rev-vdW-DF2 run on elementary step *N2H4 → 2 *NH2 on Mo(321) in the presence of 3.0 preadsorbed (CH3)3CN species per nm², cell cross-section 1.67 nm^2 (remark: this method missed its lab check on clean surfaces' barriers; the layer has a lower arrangement that the search missed; the layer rearranges into a higher form than its reference, and a lower one may exist; the search may have missed a lower arrangement of the layer; any barrier to entering the layer is left out) finished: transition-state energy relative to the gas-phase reactant = -1.39 eV
r²SCAN+rVV10//rev-vdW-DF2 run on the reaction Ir(cod)(Cp)* → Ir(cyclo[CCH2CH2CHCHCH2CH2CH])(Cp)* + H* on Ir(211), cod: 1,5-cyclooctadiene (remark: the same calculation in rev-vdW-DF2 missed its lab check; the barrier may be far too high, as the path may not begin at the reactant's lowest pose) finished: transition-state energy relative to the gas-phase reactant = -3.48 eV